Q: What does HSE06 + SOC give for n-type carriers in monoclinic CaSeO3 (space group P2_1/c)?
A: The Seebeck coefficient at 300 K (doping 1e+18 per cm³) is -590 μV/K, the Seebeck coefficient at 300 K (doping 1e+19 per cm³) is -392 μV/K, the Seebeck coefficient at 300 K (doping 1e+20 per cm³) is -198 μV/K and the Seebeck coefficient at 300 K (doping 1e+21 per cm³) is -62 μV/K.

Q: What does HSE06 + SOC give for n-type carriers in hexagonal Ba3ScTe5 (space group P6_3/mcm)?
A: The Seebeck coefficient at 300 K (doping 1e+18 per cm³) is -1 μV/K, the Seebeck coefficient at 300 K (doping 1e+19 per cm³) is -1 μV/K, the Seebeck coefficient at 300 K (doping 1e+20 per cm³) is 3 μV/K and the Seebeck coefficient at 300 K (doping 1e+21 per cm³) is 7 μV/K.

Task: estimate the r2SCAN + SOC result for electrons in Y2SnSe4 (space group C2/m) (remark: The undoped crystal's own electrons and holes change the coefficient by 10 μV/K or more up to 10¹⁸ per cm³ at 900 K, and the second set's often at heavier doping and lower temperature too. Those values hang on the gap, and on giving electrons and holes the same relaxation time. r2SCAN usually makes a gap too narrow. HSE06 gives these bands a gap of 1.20 eV).
Answer: Seebeck coefficient at 300 K (doping 1e+18 per cm³) -546 μV/K, Seebeck coefficient at 300 K (doping 1e+19 per cm³) -349 μV/K, Seebeck coefficient at 300 K (doping 1e+20 per cm³) -164 μV/K and Seebeck coefficient at 300 K (doping 1e+21 per cm³) -38 μV/K

Task: estimate the HSE06 + SOC result for n-type carriers in monoclinic Ba3PdAl10O20 (space group C2/m) (remark: The electrons are so heavy that they may hop rather than move in bands, which the calculation assumes).
Answer: Seebeck coefficient at 300 K (doping 1e+18 per cm³) -733 μV/K, Seebeck coefficient at 300 K (doping 1e+19 per cm³) -535 μV/K, Seebeck coefficient at 300 K (doping 1e+20 per cm³) -335 μV/K and Seebeck coefficient at 300 K (doping 1e+21 per cm³) -120 μV/K

Q: What does r2SCAN + SOC give for holes in alpha-CdP2?
A: The Seebeck coefficient at 300 K (doping 1e+18 per cm³) is 510 μV/K, the Seebeck coefficient at 300 K (doping 1e+19 per cm³) is 316 μV/K, the Seebeck coefficient at 300 K (doping 1e+20 per cm³) is 153 μV/K and the Seebeck coefficient at 300 K (doping 1e+21 per cm³) is 85 μV/K.

Q: What does r2SCAN + SOC give for holes in tetragonal In3AlSb4 (space group I-42m) (remark: The undoped crystal's own electrons and holes change the coefficient by 10 μV/K or more up to 10¹⁸ per cm³ at 600 K and up to 10¹⁹ at 900 K, and the second set's often at heavier doping and lower temperature too. Those values, of which some even have their sign reversed, hang on the gap, and on giving electrons and holes the same relaxation time. r2SCAN usually makes a gap too narrow. HSE06 gives these bands a gap of 0.64 eV)?
A: The Seebeck coefficient at 300 K (doping 1e+18 per cm³) is 406 μV/K, the Seebeck coefficient at 300 K (doping 1e+19 per cm³) is 220 μV/K, the Seebeck coefficient at 300 K (doping 1e+20 per cm³) is 77 μV/K and the Seebeck coefficient at 300 K (doping 1e+21 per cm³) is 25 μV/K.

Task: estimate the HSE06 + SOC result for electrons in AgGeNbO5 (space group C2/c).
Answer: Seebeck coefficient at 300 K (doping 1e+18 per cm³) -528 μV/K, Seebeck coefficient at 300 K (doping 1e+19 per cm³) -332 μV/K, Seebeck coefficient at 300 K (doping 1e+20 per cm³) -159 μV/K and Seebeck coefficient at 300 K (doping 1e+21 per cm³) -70 μV/K

Task: estimate the r2SCAN + SOC result for holes in Al2CS (space group P-4m2) (remark: The undoped crystal's own electrons and holes change the coefficient by 10 μV/K or more up to 10¹⁸ per cm³ at 900 K, and the second set's often at heavier doping and lower temperature too. Those values hang on the gap, and on giving electrons and holes the same relaxation time. r2SCAN usually makes a gap too narrow. HSE06 gives these bands a gap of 1.18 eV).
Answer: Seebeck coefficient at 300 K (doping 1e+18 per cm³) 456 μV/K, Seebeck coefficient at 300 K (doping 1e+19 per cm³) 267 μV/K, Seebeck coefficient at 300 K (doping 1e+20 per cm³) 129 μV/K and Seebeck coefficient at 300 K (doping 1e+21 per cm³) 98 μV/K

Task: estimate the HSE06 + SOC result for electrons in Sc3GaC (space group Pm-3m).
Answer: Seebeck coefficient at 300 K (doping 1e+18 per cm³) -32 μV/K, Seebeck coefficient at 300 K (doping 1e+19 per cm³) -33 μV/K, Seebeck coefficient at 300 K (doping 1e+20 per cm³) -39 μV/K and Seebeck coefficient at 300 K (doping 1e+21 per cm³) -35 μV/K

Task: estimate the HSE06 + SOC result for holes in rhombohedral As2Se2S (space group R3m).
Answer: Seebeck coefficient at 300 K (doping 1e+18 per cm³) 592 μV/K, Seebeck coefficient at 300 K (doping 1e+19 per cm³) 395 μV/K, Seebeck coefficient at 300 K (doping 1e+20 per cm³) 212 μV/K and Seebeck coefficient at 300 K (doping 1e+21 per cm³) 69 μV/K

Task: estimate the r2SCAN + SOC result for n-type carriers in monoclinic BaWN3 (space group C2/m) (remark: The undoped crystal's own electrons and holes change the coefficient by 10 μV/K or more up to 10¹⁸ per cm³ at 900 K, and the second set's often at heavier doping and lower temperature too. Those values hang on the gap, and on giving electrons and holes the same relaxation time. r2SCAN usually makes a gap too narrow. HSE06 gives these bands a gap of 2.02 eV).
Answer: Seebeck coefficient at 300 K (doping 1e+18 per cm³) -686 μV/K, Seebeck coefficient at 300 K (doping 1e+19 per cm³) -488 μV/K, Seebeck coefficient at 300 K (doping 1e+20 per cm³) -290 μV/K and Seebeck coefficient at 300 K (doping 1e+21 per cm³) -102 μV/K

Q: What does HSE06 + SOC give for electrons in SrCaCr2O8 (space group I-4m2)?
A: The Seebeck coefficient at 300 K (doping 1e+18 per cm³) is -532 μV/K, the Seebeck coefficient at 300 K (doping 1e+19 per cm³) is -336 μV/K, the Seebeck coefficient at 300 K (doping 1e+20 per cm³) is -154 μV/K and the Seebeck coefficient at 300 K (doping 1e+21 per cm³) is -42 μV/K.